When TiMo3 (Pm-3n, No. 223) is calculated with AM05, the mean density of states in a window of roughly ±0.2 eV centred on E_F is 0.923 states/eV per atom. We ran DFT-PBEsol on FeCoB2 (P21/m, No. 11) (+1.5% uniaxial strain along [001]) and found that its mean density of states in a window of roughly ±0.2 eV centred on E_F is 0.660 states/eV per atom, its spin polarization near the Fermi level is -65.23 %, its highest spin magnetic moment among all atomic sites is 1.036 Bohr magnetons, its ΔE vs. the undeformed cell is 1.126 meV per atom and its σ (uniaxial, tension positive) is 3.603 GPa. When Fe2Co3Ag3 (P4mm, No. 99) is calculated with LAK, the mean density of states in a window of roughly ±0.2 eV centred on E_F is 0.599 states/eV per atom and the highest spin magnetic moment among all atomic sites is 3.212 Bohr magnetons. We ran BLYP on Ti2BiAlO6 (P4/mmm, No. 123) (remark: doubtful) and found that its mean density of states in a window of roughly ±0.2 eV centred on E_F is 0.080 states/eV per atom. When PdNiGe2 (P21/m, No. 11) is calculated with DFT-PBE, the mean density of states in a window of roughly ±0.2 eV centred on E_F is 0.321 states/eV per atom. We ran DFT-PBEsol on HfTi3Si4 (Pm, No. 6) (-1% biaxial strain in the (001) plane) and found that its mean density of states in a window of roughly ±0.2 eV centred on E_F is 0.290 states/eV per atom, its ΔE vs. the undeformed cell is 3.197 meV per atom and its average in-plane normal stress (+ tensile, − compressive) is -2.999 GPa. We ran WC on ScAu2 (I4/mmm, No. 139) and found that its mean density of states in a window of roughly ±0.2 eV centred on E_F is 0.353 states/eV per atom and its Fermi velocity averaged over the Fermi surface is 5.752 10⁵ m/s. We ran DFT (LDA) on Ni4SiGe3 (Pm) (+1% uniaxial strain along [100]) and found that its mean density of states in a window of roughly ±0.2 eV centred on E_F is 0.293 states/eV per atom. When IrNi3 (R-3m) is calculated with DFT-PBE, the mean density of states in a window of roughly ±0.2 eV centred on E_F is 1.783 states/eV per atom, the Fermi velocity averaged over the Fermi surface is 2.312 10⁵ m/s, the spin polarization near the Fermi level is -41.69 % and the highest spin magnetic moment among all atomic sites is 0.671 Bohr magnetons. When HfVSe4 (Cmmm, No. 65) is calculated with WC, the mean density of states in a window of roughly ±0.2 eV centred on E_F is 0.633 states/eV per atom, the spin polarization near the Fermi level is 81.08 % and the highest spin magnetic moment among all atomic sites is 1.431 Bohr magnetons. When In2TeP (Imma) (at 8 GPa) is calculated with LDA (VWN), the mean density of states in a window of roughly ±0.2 eV centred on E_F is 0.176 states/eV per atom. We ran RPBE on CrAl2 (P6/mmm, No. 191) and found that its mean density of states in a window of roughly ±0.2 eV centred on E_F is 0.707 states/eV per atom and its Fermi velocity averaged over the Fermi surface is 2.567 10⁵ m/s.